Simulation summary

Sc<sub>4</sub>RuIr (P4/mmm, No. 123) was studied in DFT (r2SCAN), where its interband ε<sub>2</sub> at 0.5 eV equals 57, its interband ε<sub>2</sub> at 0.75 eV equals 34, its interband ε<sub>2</sub> at 1 eV equals 27, its interband ε<sub>2</sub> at 1.25 eV equals 22, its interband ε<sub>2</sub> at 1.5 eV equals 24 and its interband ε<sub>2</sub> at 2 eV equals 14.

Sc<sub>2</sub>Zn<sub>3</sub>Ge<sub>3</sub> (Pmmm, No. 47) was studied in DFT (r2SCAN), where its interband ε<sub>2</sub> at 0.5 eV equals 113, its interband ε<sub>2</sub> at 0.75 eV equals 63, its interband ε<sub>2</sub> at 1 eV equals 41, its interband ε<sub>2</sub> at 1.25 eV equals 33, its interband ε<sub>2</sub> at 1.5 eV equals 27 and its interband ε<sub>2</sub> at 2 eV equals 29.

BaSc2P2 (I4/mmm) was studied in r2SCAN+rVV10, where its interband ε<sub>2</sub> at 3 eV equals 6.1 and its interband ε<sub>2</sub> at 5 eV equals 10.

CaAu2In (P63/mmc) was studied in DFT (r2SCAN), where its interband ε<sub>2</sub> at 0.5 eV equals 74, its interband ε<sub>2</sub> at 0.75 eV equals 83, its interband ε<sub>2</sub> at 1 eV equals 38, its interband ε<sub>2</sub> at 1.25 eV equals 21, its interband ε<sub>2</sub> at 1.5 eV equals 13 and its interband ε<sub>2</sub> at 2 eV equals 7.5.